{"compound": "Co occupying Al sites at a symmetric tilt boundary in CsCl-type RuAl (Σ = 5, boundary plane (310), tilt axis [001])", "system": "1.18 solute atoms per nm²", "method": "LDA + Landauer transport", "remark": "the same calculation in r2SCAN missed its lab check on pure metals' clean boundaries; the functionals differ widely on the added resistance; what a magnetic solute adds depends strongly on the functional; may not be converged", "specific resistance of one spin channel alone (spin up) [fΩ m²]": 4.48, "specific resistance of one spin channel alone (spin down) [fΩ m²]": 4.35}
{"compound": "α-GeTe", "space_group": "R3m", "system": "Ag on Ge's site", "method": "DD-RSH-CAM + a hydrogenic model with r²SCAN's band mass", "remark": "spin-orbit coupling matters here, and is left out; less sure for a partly filled d or f shell; this method missed its lab check", "transition level above valence band (0/-1) [eV]": 0.00, "transition level below conduction band (0/-1) [eV]": 0.55}
{"compound": "AlN (0001) face with adsorbed fluorine (F/top-layer Al atomic ratio = 0.75)", "system": "surface Al atom (bonded to 3 N, and to Cl of the adsorbate; 1.7 Å below the adsorbate-free surface's top heavy atom) beside reacted HCl (split into Cl (on Al) and H (on F)), coverage 1.00 per nm²", "method": "r²SCAN ΔSCF on r²SCAN+rVV10 geometries", "remark": "its lab check passed, but had no case like this; the slab has an unscreened polarization field; the slab's own field lowers the top's lines by roughly 0.55 eV against the substrate's; other products may be lower", "core-level Al 2p3/2 binding-energy shift (relative to the substrate's own line) [eV]": 0.19, "initial-state part of the Al 2p3/2 shift (relative to the substrate's own line) [eV]": 0.03}
{"compound": "platinum dialuminide", "space_group": "Fm-3m", "system": "N bound to the Pt vacancy, N next to 4 Al, including the vacancy's formation, N taken from NH3 with release of H2, removed Pt referred to the pure element", "method": "RPBE on rescaled r²SCAN geometries", "remark": "not checked against measurements", "solution energy (without zero-point energy) [eV]": 3.50, "solution energy (with zero-point energy from r2SCAN) [eV]": 3.08}
{"compound": "rhodium aluminide", "space_group": "Pm-3m", "system": "Al_Rh defect", "method": "RPBE + defect scattering theory", "remark": "not checked against measurements", "residual resistivity in the dilute limit [μΩ cm per at.%]": 20.2}
{"compound": "gas-phase ion-pair formation e⁻ + SnH3Me → SnH3⁺ + CH3⁻ + e⁻", "method": "PBE0-D3(BJ)//ωB97X-D3(BJ)", "remark": "not checked against measurements", "thermochemical threshold energy at 0 K [eV]": 10.54}
{"compound": "gallium nitride", "system": "V_Ga–Sn_Ga pair, net spin 1 μB at charge -1 and 0 μB at charge -2", "method": "HSE06 hybrid DFT", "transition level above valence band (-1/-2) [eV]": 1.91, "transition level below conduction band (-1/-2) [eV]": 1.30}
{"compound": "gas-phase reaction Si(nPr)Cl3 + NH3 → Si(nPr)Cl2(NH2) + HCl", "method": "transition-state theory on ωB97M-V//PBE0-D3(BJ)", "remark": "not checked against measurements; the barrier from the reactants' complex may be much higher", "log10 of the rate per molecule in s⁻¹ under 100 Pa of the co-reactant (200 °C)": -4.0, "log10 of the rate per molecule in s⁻¹ under 100 Pa of the co-reactant (300 °C)": -2.9, "log10 of the rate per molecule in s⁻¹ under 100 Pa of the co-reactant (400 °C)": -2.2}
{"compound": "InGaZnO4 quenched into the amorphous state at 270 K ps⁻¹", "system": "O atom (bonded to 2 In, 1 Ga and 1 Zn at 1.86 to 2.35 Å), defect-free, quenched sample 3", "method": "r²SCAN with semicore states", "remark": "such values missed their lab check; a learned potential made the glass", "quadrupole coupling C_Q of ¹⁷O [MHz]": -1.87}
{"compound": "Si(100)-(2×1):H with one H on each dimer atom", "system": "etch step (*Si)2SiF2 + H2O(g) → (*Si)SiF2(OH) + *SiH (H2O breaking the Si-Si back bond; once the site has reacted with 1 HF), 1.18 nm² cell", "method": "ωB97M-V//r²SCAN+rVV10", "remark": "r2SCAN+rVV10 missed its lab check on barriers", "activation barrier (from the adsorbed state) [eV]": 1.40, "transition-state energy (relative to the separated reactants) [eV]": 1.13, "reverse barrier [eV]": 2.07, "overall barrier (largest rise from any state to a later one) [eV]": 1.40}
{"compound": "Ni(CO)4 on the Al/Ni-terminated (110) surface of NiAl at an initial C2H5 coverage of 4.3 nm⁻²", "system": "0.94 nm² cell", "method": "rev-vdW-DF2", "remark": "this method missed its lab check on clean surfaces", "adsorption energy (negative if bound) [eV]": -0.28}
{"compound": "the gas-phase dissociative electron attachment e⁻ + MgBr(OH) → MgBr + OH⁻", "method": "CCSD(T)//ωB97X-D3(BJ)", "remark": "not checked against measurements", "thermochemical threshold energy at 0 K [eV]": 2.92}